Relaxed structures from a DFT study of these cases:
- an O vacancy with added H near the interface of amorphous HfO2 on amorphous InGaZnO4
- an O vacancy near the interface of amorphous HfO2 on amorphous InGaZnO4

They can include metastable forms and reference structures, such as a clean host or a free molecule. Learned potentials proposed many of the starting structures, and made any amorphous part.

A periodic cell (Ga20HHf40In20O159Zn20, charge +1), relaxed in r2SCAN:
260
Lattice="11 0 0 0 11 0 0 0 26.3517" pbc="T T T"
O 7.882 1.136 0.108
O 6.037 8.457 0.087
In 1.676 9.389 0.272
O 4.382 5.745 0.382
O 5.179 0.129 0.496
O 3.416 8.347 0.623
Ga 0.833 4.334 0.689
O 10.357 5.607 0.831
Zn 5.188 2.059 0.901
In 9.641 2.081 0.931
O 0.174 7.973 1.16
O 7.645 9.818 1.525
O 7.186 5.471 1.558
Zn 6.918 7.533 1.558
O 0.673 2.786 1.948
O 1.805 5.37 1.947
In 9.67 9.476 1.891
In 4.8 9.644 1.878
O 0.709 10.318 1.942
Zn 7.259 0.627 2.088
In 1.937 1.054 2.053
O 3.623 2.297 2.138
In 3.593 6.663 2.058
Ga 8.983 5.541 2.168
O 8.698 7.447 2.325
O 6.365 2.402 2.541
Ga 0.645 6.774 2.513
O 9.181 3.703 2.558
Zn 6.123 4.295 2.618
O 9.161 0.984 2.772
O 5.29 7.783 2.757
Zn 2.967 3.922 2.906
O 3.197 10.496 2.902
O 2.034 7.804 3.108
O 4.576 5.064 3.379
O 5.87 10.881 3.436
Zn 4.715 1.48 3.609
O 10.41 5.938 3.622
Ga 1.676 9.595 3.592
In 0.039 3.835 3.746
Zn 8.185 2.523 3.798
O 10.122 9.26 3.962
O 1.208 0.557 4.212
O 1.903 4.052 4.523
O 7.576 5.852 4.504
In 8.941 7.566 4.537
In 10.147 0.32 4.632
In 5.616 6.865 4.615
Ga 6.729 10.23 4.916
O 7.029 8.456 5.06
O 4.061 2.444 5.183
O 10.198 2.589 5.168
O 3.575 6.562 5.188
O 7.14 3.055 5.281
O 8.18 0.345 5.378
O 1.795 9.164 5.443
In 3.601 4.497 5.649
Ga 7.274 4.737 5.943
Zn 5.596 2.155 6.139
In 1.987 0.414 6.166
Ga 2.808 7.821 6.202
O 5.863 0.063 6.341
O 5.6 5.409 6.424
O 9.775 7.476 6.496
O 10.889 10.703 6.584
O 4.427 8.562 6.823
Zn 0.25 8.739 6.772
Ga 10.662 3.001 6.895
Ga 4.258 10.41 6.995
Ga 7.779 0.95 7.08
O 8.351 4.846 7.444
O 0.081 4.697 7.469
O 1.635 7.348 7.524
O 1.004 1.889 7.631
Ga 9.772 6.021 7.564
Zn 5.42 7.06 7.59
O 3.132 4.272 7.737
O 9.236 2.111 7.753
O 6.518 2.166 7.804
Zn 1.704 5.576 8.237
O 8.312 10.718 8.361
In 10.439 0.413 8.52
O 7.099 7.216 8.558
O 4.619 10.796 8.786
Zn 2.162 2.649 8.931
In 7.9 3.375 8.939
O 0.442 9.485 8.91
Ga 4.458 4.402 9.117
H 3.769 0 9.224
O 4.508 6.29 9.174
In 7.589 9.053 9.165
Zn 5.583 1.37 9.446
O 10.107 6.606 9.351
O 4.038 2.636 9.57
O 6.208 4.429 9.933
Ga 10.642 8.248 10.045
Ga 1.958 9.53 10.047
O 3.595 8.723 10.113
O 2.211 5.49 10.212
O 2.244 0.271 10.322
O 7.206 1.894 10.334
O 10.095 0.965 10.472
In 6.361 6.543 10.47
Ga 3.294 6.938 10.525
O 8.951 3.913 10.686
O 9.127 9.054 10.668
O 1.47 2.714 10.81
Ga 9.586 5.62 10.842
O 6.357 8.801 10.835
O 1.221 8.073 11.035
Ga 4.816 9.753 11.212
O 5.091 0.553 11.313
In 8.312 0.504 11.359
Zn 0.701 0.772 11.548
In 3.435 1.796 11.514
O 8.153 6.459 11.612
Zn 6.819 3.263 11.715
Ga 1.701 4.348 11.656
O 4.654 6.651 11.842
O 10.967 5.144 11.934
O 3.53 3.881 12.088
In 9.791 3.179 12.525
O 0.316 10.025 12.556
In 8.582 8.431 12.663
O 7.966 2.068 12.91
Ga 4.518 5.146 12.87
O 4.157 9.303 12.861
Ga 1.012 8.378 13.009
O 7.925 10.423 13.041
O 6.226 4.441 13.128
O 10.881 1.612 13.211
O 2.706 1.027 13.309
O 1.984 6.751 13.405
O 10.376 7.489 13.358
O 1.273 3.944 13.575
Zn 5.496 8.211 13.584
Zn 7.728 5.733 13.708
O 7.181 7.56 13.853
O 9.387 4.606 13.997
Zn 10.415 10.784 13.998
Hf 0.241 5.711 14.119
Zn 3.27 10.342 14.197
Hf 1.536 2.16 14.482
Hf 7.452 0.94 14.644
O 4.279 5.539 14.668
O 1.828 8.881 14.754
O 5.701 2.252 15.094
Hf 2.979 7.153 15.247
O 9.054 10.902 15.35
Hf 5.643 4.227 15.429
O 4.703 8.218 15.383
O 0.748 0.353 15.523
O 8.492 2.361 15.704
O 7.33 5.174 15.66
O 6.123 10.817 15.744
O 2.973 2.679 15.844
O 1.661 5.669 15.799
O 0.171 2.826 15.909
O 10.214 6.019 15.894
O 3.375 10.753 16.078
Hf 9.186 4.282 16.201
Hf 4.567 1.266 16.549
Hf 10.064 1.199 16.568
Hf 1.306 9.744 16.738
Hf 5.861 9.049 16.818
O 7.529 8.034 16.922
O 2.402 7.856 17.124
O 10.807 8.263 17.125
O 5.372 4.299 17.352
Hf 0.608 6.42 17.438
Hf 1.795 3.371 17.481
O 10.896 4.346 17.645
O 10.502 10.617 17.794
O 5.106 7.423 17.941
O 5.891 1.493 18.048
O 8.308 4.633 17.955
Hf 9.048 8.757 18.135
Hf 6.754 6.12 18.165
O 9.344 1.99 18.278
O 3.489 2.279 18.265
O 2.259 10.27 18.358
O 2.122 5.161 18.542
O 5.105 9.952 18.53
O 7.958 10.401 18.538
O 1.04 1.982 18.624
Hf 3.552 8.512 19.014
Hf 5.228 3.228 19.169
O 8.126 7.2 19.206
Hf 9.845 3.781 19.3
O 10.6 6.152 19.304
Hf 9.692 0.421 19.627
Hf 2.573 0.856 19.684
O 5.851 5.303 19.709
O 1.676 7.788 19.681
Hf 6.332 0.272 19.753
O 9.993 8.982 19.957
O 6.859 2.53 20.178
O 4.577 1.296 20.375
Hf 1.393 5.78 20.369
O 8.649 4.789 20.52
O 0.534 0.183 20.603
O 3.009 9.947 20.611
O 9.734 2.199 20.721
O 0.434 4.048 20.718
O 4.27 7.614 20.651
O 4.155 3.849 20.781
O 8.129 0.186 20.908
Hf 9.271 6.696 20.906
Hf 0.808 9.141 21.027
O 2.279 2.008 21.382
O 6 9.948 21.438
Hf 4.677 5.742 21.581
Hf 7.546 3.58 21.739
O 0.167 7.043 21.736
O 7.929 7.853 21.849
Hf 0.389 2.239 21.878
O 2.554 5.957 21.977
Hf 4.194 9.257 22.244
Hf 4.135 2.354 22.32
O 6.516 5.238 22.275
Hf 7.912 9.798 22.385
O 2.079 8.717 22.597
O 10.074 9.57 22.564
O 4.051 0.261 22.836
O 8.957 5.64 22.839
O 6.183 2.455 22.888
O 5.087 7.426 23.065
O 8.785 2.861 23.177
O 4.152 4.307 23.194
Hf 1.537 6.988 23.438
O 0.616 0.82 23.462
O 0.455 3.405 23.514
Hf 7.257 6.762 23.542
O 8.519 0.144 24.031
O 7.237 8.809 24.099
O 3.269 2.137 24.303
Hf 9.733 4.409 24.282
Hf 10.406 10.412 24.372
Hf 7.368 2 24.539
O 3.972 9.302 24.467
O 6.122 0.353 24.605
O 0.099 6.033 24.569
O 2.956 6.369 24.682
O 5.881 5.899 24.837
Hf 4.125 0.26 24.87
O 0.62 8.646 24.9
Hf 1.222 2.05 25.02
Hf 3.973 4.385 25.154
O 8.477 6.443 25.232
Hf 4.583 7.472 25.268
O 8.215 3.673 25.458
O 5.565 3.143 25.727
Hf 10.163 7.28 25.845
Hf 7.277 10.048 25.793
O 10.819 0.76 25.937
O 10.714 3.312 25.898
O 9.297 9.259 25.898
O 2.231 3.723 25.984
O 2.396 0.412 26.143
Zn 6.868 4.868 26.119

A periodic cell (Ga20HHf40In20O159Zn20, net moment 1 μB), relaxed in r2SCAN:
260
Lattice="11 0 0 0 11 0 0 0 26.3517" pbc="T T T"
O 7.875 1.045 0.055
O 6.052 8.397 0.097
In 1.728 9.309 0.229
O 4.386 5.696 0.419
O 5.184 0.082 0.458
Ga 0.864 4.344 0.713
O 3.437 8.255 0.664
In 9.535 2.159 0.889
O 10.362 5.582 0.868
Zn 5.231 2.022 0.984
O 0.229 7.939 1.127
O 7.628 9.771 1.528
Zn 6.983 7.496 1.579
O 7.181 5.425 1.681
In 4.846 9.559 1.811
O 0.741 10.286 1.835
In 1.877 1.042 1.879
In 9.698 9.547 1.859
O 0.746 2.843 1.971
O 1.841 5.373 1.989
Zn 7.263 0.586 2.071
O 3.652 2.159 2.184
Ga 8.996 5.507 2.227
In 3.645 6.592 2.181
O 8.785 7.452 2.305
O 6.606 2.41 2.352
Ga 0.667 6.781 2.506
O 9.245 0.861 2.65
O 9.219 3.657 2.638
O 5.359 7.738 2.768
O 3.201 10.453 2.804
Zn 2.954 3.78 2.896
Zn 6.194 4.203 2.89
O 1.997 7.833 3.18
O 5.844 10.839 3.403
O 4.516 4.897 3.458
O 10.46 5.925 3.641
Ga 1.635 9.63 3.579
Zn 4.243 0.94 3.686
Zn 8.136 2.435 3.827
In 0.097 3.833 3.784
O 10.329 9.276 3.929
O 1.199 0.605 4.056
O 7.668 5.946 4.519
In 9.112 7.589 4.524
In 10.168 0.353 4.59
O 1.993 3.974 4.587
In 5.795 7.112 4.715
Ga 6.801 10.339 4.866
O 6.774 3.24 5.024
O 3.693 6.804 4.989
O 7.259 8.609 5.009
O 8.15 0.634 5.231
O 10.224 2.602 5.195
O 3.74 1.707 5.384
O 2.158 9.506 5.464
In 3.65 4.775 5.562
Ga 7.272 4.776 5.893
In 1.996 0.66 6.016
Zn 5.44 2.139 6.059
Ga 2.982 7.998 6.136
O 5.648 5.57 6.345
O 5.955 0.053 6.362
O 9.905 7.504 6.483
O 10.981 10.721 6.493
O 4.675 8.489 6.827
Zn 0.376 8.783 6.811
Ga 10.672 3.038 6.931
Ga 7.737 0.946 7.075
O 8.361 4.854 7.384
O 1.775 7.394 7.364
O 0.103 4.738 7.47
Ga 4.757 10.19 7.493
O 1.057 1.892 7.587
O 3.284 4.422 7.601
Ga 9.778 6.06 7.564
H 3.317 10.887 7.589
O 9.235 2.13 7.746
O 6.482 2.228 7.705
Zn 5.545 6.974 7.713
Zn 1.773 5.596 8.148
O 8.442 10.583 8.095
In 10.41 0.373 8.444
O 7.175 7.264 8.692
In 7.875 3.399 8.914
O 0.501 9.494 8.859
Zn 2.079 2.253 9.133
Ga 4.406 4.383 9.125
O 5.644 10.382 9.078
O 4.546 6.288 9.251
O 10.162 6.652 9.343
In 7.469 9.2 9.251
Zn 5.563 1.341 9.459
O 3.989 2.588 9.518
O 6.176 4.396 9.973
Ga 10.664 8.312 10.042
O 3.646 8.78 9.988
Ga 2.028 9.623 9.99
O 2.211 5.529 10.164
O 2.202 0.375 10.303
O 7.237 1.885 10.274
O 10.13 0.948 10.409
In 6.376 6.536 10.545
Ga 3.281 7.003 10.516
O 9.01 3.93 10.619
O 9.143 9.112 10.659
Ga 9.611 5.647 10.804
O 1.426 2.721 10.919
O 1.285 8.166 11.017
O 6.441 8.737 11.107
Ga 4.904 9.831 11.083
In 8.362 0.554 11.361
O 5.106 0.65 11.362
Zn 0.666 0.772 11.592
In 3.442 1.827 11.581
Ga 1.691 4.402 11.635
Zn 6.754 3.249 11.692
O 8.182 6.418 11.652
O 10.972 5.188 11.936
O 4.606 6.7 11.888
O 3.526 3.932 12.035
In 9.764 3.229 12.504
In 8.509 8.434 12.613
O 0.323 10.069 12.6
O 4.11 9.386 12.727
O 7.915 2.114 12.895
Ga 4.491 5.172 12.885
Ga 1.007 8.413 13.001
O 6.199 4.463 13.139
O 8.092 10.488 13.086
O 10.788 1.629 13.238
O 2.663 1.051 13.338
O 10.366 7.524 13.345
O 1.974 6.773 13.404
Zn 5.425 8.207 13.416
O 1.259 3.968 13.585
Zn 7.715 5.771 13.723
O 7.123 7.59 13.852
O 9.376 4.629 14.008
Zn 10.27 10.772 13.978
Hf 0.221 5.747 14.114
Zn 3.274 10.337 14.153
Hf 1.461 2.172 14.478
Hf 7.434 0.972 14.655
O 4.242 5.519 14.692
O 1.817 8.89 14.76
O 5.669 2.265 15.088
Hf 2.967 7.163 15.243
O 4.683 8.236 15.286
Hf 5.646 4.24 15.42
O 8.993 10.907 15.432
O 0.698 0.362 15.54
O 8.461 2.383 15.717
O 7.322 5.206 15.683
O 6.097 10.836 15.729
O 1.637 5.688 15.802
O 2.912 2.658 15.855
O 0.12 2.841 15.926
O 10.197 6.044 15.903
O 3.364 10.744 16.052
Hf 9.19 4.297 16.203
Hf 4.531 1.272 16.535
Hf 10.035 1.197 16.593
Hf 5.825 9.038 16.749
Hf 1.299 9.761 16.722
O 7.515 8.077 16.916
O 2.399 7.867 17.125
O 10.8 8.282 17.134
O 5.362 4.278 17.346
Hf 0.6 6.436 17.442
Hf 1.772 3.372 17.486
O 10.884 4.363 17.652
O 10.487 10.627 17.834
O 5.082 7.406 17.885
O 5.856 1.474 18.043
O 8.302 4.639 17.962
Hf 9.035 8.776 18.136
Hf 6.741 6.12 18.151
O 9.329 2.008 18.308
O 3.468 2.282 18.272
O 2.265 10.278 18.346
O 2.115 5.166 18.544
O 5.11 9.921 18.509
O 1.02 1.986 18.639
O 7.967 10.427 18.571
Hf 3.544 8.507 19.002
Hf 5.217 3.217 19.161
O 8.11 7.202 19.19
Hf 9.829 3.806 19.308
O 10.586 6.143 19.314
Hf 9.66 0.444 19.648
Hf 2.556 0.85 19.683
O 5.835 5.302 19.696
O 1.659 7.786 19.677
Hf 6.31 0.251 19.75
O 9.974 8.933 19.975
O 6.845 2.51 20.167
O 4.558 1.275 20.373
Hf 1.387 5.783 20.371
O 8.626 4.797 20.535
O 0.507 0.18 20.607
O 4.262 7.599 20.644
O 2.995 9.932 20.61
O 0.433 4.044 20.711
O 9.682 2.228 20.77
O 4.156 3.834 20.785
O 8.106 0.183 20.935
Hf 9.26 6.707 20.905
Hf 0.788 9.133 21.038
O 2.267 2.003 21.381
O 5.983 9.921 21.438
Hf 4.677 5.723 21.584
Hf 7.547 3.539 21.739
O 0.164 7.028 21.747
Hf 0.379 2.25 21.874
O 7.9 7.83 21.853
O 2.552 5.94 21.981
Hf 4.178 9.224 22.247
Hf 4.125 2.336 22.318
O 6.516 5.201 22.277
Hf 7.898 9.779 22.394
O 2.077 8.691 22.597
O 10.074 9.551 22.564
O 4.025 0.224 22.833
O 6.161 2.421 22.871
O 8.963 5.642 22.857
O 5.086 7.383 23.08
O 4.151 4.289 23.202
O 8.713 2.895 23.268
O 0.602 0.817 23.444
O 0.409 3.406 23.515
Hf 1.529 6.964 23.45
Hf 7.256 6.718 23.554
O 8.515 0.109 24.014
O 7.257 8.757 24.113
O 3.26 2.123 24.291
Hf 9.684 4.425 24.355
Hf 10.399 10.414 24.372
O 3.96 9.261 24.502
O 6.12 0.3 24.556
Hf 7.305 1.992 24.579
O 0.098 6.018 24.6
O 2.951 6.334 24.695
Hf 4.122 0.237 24.861
O 5.897 5.836 24.872
O 0.611 8.622 24.882
Hf 1.196 2.063 24.995
Hf 3.993 4.338 25.168
O 8.49 6.343 25.256
Hf 4.584 7.41 25.3
O 8.231 3.602 25.619
O 5.565 3.056 25.715
Hf 7.27 10.02 25.784
O 10.792 0.803 25.915
O 10.74 3.335 25.913
Hf 10.157 7.265 25.872
O 9.304 9.243 25.907
O 2.252 3.69 26.006
O 2.376 0.381 26.098
Zn 6.841 4.825 26.238

A periodic cell (Ga20HHf40In20O159Zn20, charge +1), relaxed in r2SCAN:
260
Lattice="11 0 0 0 11 0 0 0 26.3517" pbc="T T T"
O 7.872 1.062 0.067
O 6.053 8.409 0.119
In 1.722 9.311 0.243
O 4.373 5.714 0.436
O 5.189 0.09 0.469
Ga 0.862 4.355 0.709
O 3.448 8.281 0.661
Zn 5.228 2.036 0.943
In 9.55 2.155 0.871
O 10.382 5.604 0.894
O 0.209 7.964 1.126
O 7.662 9.781 1.523
Zn 6.975 7.517 1.604
O 7.171 5.436 1.679
In 4.838 9.57 1.82
In 1.876 1.038 1.87
In 9.716 9.547 1.858
O 0.779 10.276 1.908
Zn 7.265 0.595 2.032
O 0.743 2.859 1.987
O 1.827 5.347 2.05
O 3.629 2.171 2.126
Ga 8.984 5.547 2.224
In 3.652 6.608 2.192
O 8.78 7.459 2.315
O 6.526 2.396 2.397
Ga 0.671 6.81 2.501
O 9.241 0.933 2.684
O 9.194 3.704 2.663
Zn 2.927 3.789 2.824
O 5.358 7.757 2.81
Zn 6.197 4.23 2.879
O 3.254 10.499 2.885
O 2.045 7.848 3.097
O 4.481 4.85 3.428
O 5.886 10.851 3.385
Zn 4.365 1.044 3.613
Ga 1.725 9.641 3.645
In 0.048 3.898 3.749
O 10.482 5.967 3.667
Zn 8.106 2.411 3.771
O 10.256 9.311 3.918
O 1.238 0.675 4.073
O 7.652 6.046 4.535
In 9.101 7.641 4.546
In 10.189 0.347 4.624
O 1.972 3.803 4.649
In 5.764 7.226 4.794
Ga 6.828 10.399 4.865
O 6.873 3.331 5.003
O 3.663 6.731 4.978
O 7.269 8.675 5.057
O 8.148 0.72 5.243
O 3.944 2.118 5.209
O 10.462 2.612 5.267
In 3.771 4.705 5.508
O 1.942 9.3 5.466
In 1.911 1.834 5.635
Ga 7.316 4.864 5.897
Zn 5.603 2.194 6.037
Ga 2.922 7.919 6.128
O 5.931 0.115 6.326
O 5.666 5.591 6.35
O 9.925 7.542 6.486
O 10.761 10.735 6.514
O 4.672 8.494 6.706
Zn 0.401 8.877 6.73
Ga 10.57 3.138 7.034
Ga 7.739 0.95 7.098
O 8.417 4.857 7.378
Ga 4.671 10.226 7.399
H 3.275 10.929 7.433
O 3.313 4.352 7.53
O 0.106 4.807 7.504
O 1.833 7.371 7.479
O 1.059 2.036 7.553
Ga 9.793 6.129 7.588
O 6.496 2.247 7.724
Zn 5.463 7.009 7.722
O 9.204 2.154 7.784
Zn 1.825 5.562 8.133
O 8.37 10.635 8.192
In 10.39 0.355 8.424
O 7.122 7.25 8.67
O 0.47 9.483 8.832
In 7.843 3.413 8.938
O 5.574 10.347 9.003
Zn 2.089 2.132 9.137
Ga 4.392 4.341 9.099
O 4.507 6.242 9.222
In 7.393 9.188 9.232
Zn 5.556 1.285 9.449
O 10.103 6.686 9.371
O 3.99 2.556 9.506
Ga 2.017 9.579 9.906
O 6.158 4.385 9.957
Ga 10.625 8.344 10.042
O 3.628 8.729 9.968
O 2.211 5.463 10.155
O 2.203 0.329 10.262
O 7.217 1.864 10.284
O 10.153 0.947 10.382
In 6.347 6.517 10.535
Ga 3.245 6.961 10.498
O 8.999 3.929 10.614
O 9.092 9.139 10.644
Ga 9.598 5.647 10.818
O 1.439 2.666 10.916
O 1.258 8.153 10.986
O 6.396 8.713 11.081
Ga 4.852 9.789 11.07
In 8.392 0.54 11.338
O 5.084 0.602 11.338
Zn 0.68 0.738 11.586
In 3.444 1.799 11.581
Ga 1.685 4.351 11.629
O 8.154 6.416 11.638
Zn 6.744 3.219 11.702
O 10.967 5.153 11.92
O 4.582 6.665 11.858
O 3.522 3.891 12.044
In 9.762 3.218 12.505
In 8.492 8.431 12.603
O 0.282 10.042 12.573
O 4.076 9.348 12.72
O 7.925 2.099 12.883
Ga 4.478 5.15 12.876
Ga 0.995 8.395 12.973
O 6.191 4.451 13.117
O 8.058 10.48 13.054
O 10.782 1.609 13.217
O 2.638 1.016 13.319
O 10.349 7.499 13.299
O 1.962 6.759 13.381
Zn 5.41 8.2 13.416
O 1.246 3.946 13.574
Zn 7.701 5.763 13.716
O 7.109 7.582 13.839
O 9.365 4.623 13.993
Zn 10.278 10.759 13.979
Hf 0.215 5.734 14.099
Zn 3.257 10.312 14.15
Hf 1.454 2.151 14.474
Hf 7.425 0.96 14.64
O 4.237 5.513 14.677
O 1.793 8.875 14.743
O 5.658 2.256 15.076
Hf 2.954 7.157 15.227
O 4.671 8.228 15.282
Hf 5.633 4.23 15.418
O 8.981 10.894 15.411
O 0.683 0.346 15.527
O 8.449 2.371 15.705
O 7.312 5.19 15.665
O 6.087 10.827 15.719
O 2.904 2.643 15.843
O 1.63 5.681 15.785
O 0.11 2.824 15.916
O 10.19 6.035 15.886
O 3.349 10.732 16.044
Hf 9.179 4.288 16.194
Hf 4.525 1.256 16.527
Hf 10.018 1.187 16.582
Hf 5.818 9.029 16.745
Hf 1.29 9.749 16.72
O 7.51 8.073 16.914
O 2.389 7.861 17.112
O 10.79 8.272 17.132
O 5.354 4.276 17.342
Hf 0.592 6.425 17.428
Hf 1.764 3.362 17.48
O 10.878 4.357 17.636
O 10.479 10.622 17.829
O 5.075 7.402 17.883
O 5.849 1.469 18.036
O 8.297 4.643 17.954
Hf 9.03 8.772 18.137
Hf 6.735 6.118 18.155
O 9.327 2.014 18.296
O 3.461 2.272 18.262
O 2.255 10.272 18.343
O 2.107 5.157 18.533
O 5.105 9.919 18.502
O 1.014 1.986 18.645
O 7.966 10.428 18.572
Hf 3.541 8.503 18.996
Hf 5.206 3.21 19.154
O 8.102 7.201 19.191
Hf 9.827 3.815 19.302
O 10.585 6.129 19.309
Hf 9.654 0.454 19.64
Hf 6.307 0.25 19.744
Hf 2.55 0.846 19.679
O 5.832 5.295 19.698
O 1.661 7.78 19.672
O 9.973 8.906 19.979
O 6.838 2.502 20.156
O 4.552 1.274 20.369
Hf 1.388 5.778 20.363
O 8.626 4.804 20.537
O 0.494 0.177 20.608
O 4.262 7.6 20.641
O 2.989 9.929 20.607
O 0.433 4.041 20.713
O 9.674 2.235 20.762
O 4.152 3.83 20.784
O 8.107 0.181 20.935
Hf 9.261 6.72 20.9
Hf 0.791 9.127 21.03
O 2.262 1.996 21.384
O 5.98 9.925 21.437
Hf 4.677 5.722 21.579
Hf 7.542 3.536 21.721
O 0.169 7.026 21.744
Hf 0.373 2.25 21.867
O 7.894 7.835 21.855
O 2.554 5.938 21.977
Hf 4.179 9.223 22.239
Hf 4.12 2.335 22.314
O 6.516 5.198 22.28
Hf 7.893 9.783 22.395
O 2.076 8.692 22.597
O 10.067 9.549 22.574
O 4.023 0.227 22.834
O 6.16 2.419 22.867
O 8.967 5.66 22.862
O 5.089 7.383 23.075
O 4.149 4.289 23.204
O 8.711 2.901 23.255
Hf 1.534 6.963 23.442
O 0.596 0.824 23.454
O 0.41 3.406 23.515
Hf 7.25 6.721 23.546
O 8.514 0.116 24.024
O 7.248 8.758 24.119
O 3.255 2.122 24.302
Hf 9.689 4.426 24.336
Hf 10.402 10.413 24.368
O 3.969 9.263 24.494
O 6.119 0.308 24.567
Hf 7.305 1.999 24.567
O 0.102 6.019 24.604
O 2.959 6.343 24.697
Hf 4.122 0.234 24.856
O 5.889 5.844 24.88
O 0.616 8.627 24.888
Hf 1.202 2.071 24.992
Hf 3.998 4.358 25.167
O 8.486 6.342 25.266
Hf 4.586 7.426 25.302
O 8.245 3.601 25.614
O 5.578 3.077 25.703
Hf 7.275 10.019 25.782
O 10.809 0.801 25.943
O 10.744 3.346 25.916
Hf 10.154 7.27 25.861
O 9.307 9.247 25.899
O 2.256 3.706 26.015
O 2.381 0.368 26.11
Zn 6.871 4.845 26.221
